DFT results

Task: estimate the PET-OMat-S (machine-learned potential) result for Ge$_3$SiC (Cm, No. 8).
Answer: bulk modulus B$_0$ 90 GPa

Task: estimate the SevenNet-0 (machine-learned potential) result for Ti2Si3C5 (P3m1).
Answer: bulk modulus B$_0$ 211 GPa

Q: What does DFT-PBE give for AlGa$_2$InSb$_4$ (Cm, No. 8)?
A: The bulk modulus B$_0$ is 43 GPa.

Task: estimate the PET-OMat-S+D3(BJ) (machine-learned potential) result for AlYN$_2$ (P4/mmm, No. 123).
Answer: bulk modulus B$_0$ 181 GPa